{"formula": "CsBr2 (110)", "sg": "I4/mmm", "case": "slab thickness = 13.8 Å", "xc": "MS2", "remark": "doubtful: it includes the strain energy of another functional's geometry", "surface energy [J/m²]": 0.1}
{"formula": "LaC8 (10-11)", "sg": "P6/mmm", "case": "slab thickness = 9.5 Å", "xc": "hybrid DFT (HSE06)", "remark": "doubtful: it includes the strain energy of another functional's geometry", "surface energy [J/m²]": 1.6}